formula, space group, case, lab value, theory, remark, result
rhombohedral HgCdTeSe, R3m, cadmium interstitial, -, a hydrogen-like model (on r2SCAN+rVV10's band mass), a hydrogen-like estimate, donor level below the CBM (HSE06) 0.00 eV; HSE06 depth of the defect's deepest level from the nearer band edge 0.02 eV
cubic Sc2PtSn, Fm-3m, -, -, r2SCAN+rVV10, -, average volume per atom 20 A^3/atom
cubic ZrCu4Ag, F-43m, -, -, RPBE, −2.01 eV on another face, energy of chlorine adsorption with the revised Perdew–Burke–Ernzerhof (RPBE) functional -1.45 eV
tetragonal TbPd5Al2(001) slab, I4/mmm, -, -, DFT-r2SCAN, -, energy of carbon adsorption with the regularized-restored SCAN (r²SCAN) functional 2.918 eV; *CH3 adsorption energy ΔE from r2SCAN 0.06 eV; E_ads(C) − E_ads(CH3) (r²SCAN) 2.85 eV
V3Al2C, P4132, (100) surface, -, DFT-r2SCAN, -, workfunction 4.1 eV
trigonal AgScSe2, P-3m1, "neutral silver vacancy, Ag-rich growth conditions", -, DFT-r2SCAN, -, E_form 0.2 eV
cubic perovskite BaMoO3, Pm-3m, -, "density = 7.08 g/cm³ (cubic perovskite, theoretical density)", DFT-PBEsol, -, ρ 7.24 g/cc; signed distance to the hull of all other phases (positive above) -40 meV/atom; density of states at the Fermi level 0.36 per eV per atom
Sm2Te3, Immm, -, -, r2SCAN+rVV10, -, bulk modulus K 33 GPa